PBEsol run on LaSbO4 (lanthanum orthoantimonate) (space group I41/a), (001) face, 5.8 Å film finished: electron affinity = 4.18 eV
HSE06 run on CaI2 (calcium iodide), two-dimensional crystal finished: electron affinity = 2.36 eV
N12 run on ClCs2HO, (010)-oriented film, about 9 Å thick (on the ordered crystal's own axes), with K for the outermost Cs finished: electron affinity = 1.41 eV
r2SCAN run on Mg2AuGaSe4 (space group I-42m), (100) surface, 14.8 Å film finished: electron affinity = 4.74 eV
HSE06 run on CsVCl6 (space group F-43m), (110) surface, 10.6 Å film finished: electron affinity = 5.91 eV
PBEsol run on AgAuCl6Cs2(100) surface (space group I4/mmm), 7.2 Å film finished: electron affinity = 4.99 eV
HSE12 run on LiCN (space group Pnma), (110) surface, 10.1 Å film finished: electron affinity = 1.22 eV
r2SCAN run on At4Ba4Pb, (001)-oriented film, about 11 Å thick (on the ordered crystal's own axes), with I for the outermost At finished: electron affinity = 2.59 eV
LDA run on GeI2 (space group P63mc), sheet, 1 layer finished: electron affinity = 3.85 eV
LDA run on AlAuBr3Cl, two-dimensional crystal (remark: doubtful) finished: electron affinity = 3.85 eV
r2SCAN run on In2TeS, Se substituting for S in a sheet, 1 in 9 (remark: doubtful) finished: electron affinity = 4.63 eV
LDA run on CdZnO2 (space group Pna21), (010) surface, 6.9 Å film finished: electron affinity = 5.29 eV